DFT results

| formula | system | method | remark | static permittivity perpendicular to c (at fixed strain) | static permittivity along c (at fixed strain) |
|---|---|---|---|---|---|
| wurtzite AlN with In on 4.17% of the cation sites and Gd on 4.17% of the cation sites | stress-free, one quasi-random Al44In2Gd2N48 cell | HSE06 hybrid DFT | - | 8.25 | 9.80 |
| wurtzite AlN with Mg on 16.7% of the cation sites and Hf on 16.7% of the cation sites | (0001) film at -2% biaxial strain, one quasi-random Al32Mg8Hf8N48 cell | DFT-LDA | not checked against measurements | 9.17 | 11.55 |
| wurtzite GaN with P on 4.17% of the anion sites | stress-free, Ga48P2N46 cell | r2SCAN meta-GGA | not checked against measurements | 9.93 | 11.09 |
| wurtzite GaN with 33.3% Zn and 16.7% Nb on the cation sublattice | stress-free, one quasi-random Ga24Zn16Nb8N48 cell | DFT-LDA | not checked against measurements | 12.75 | 16.35 |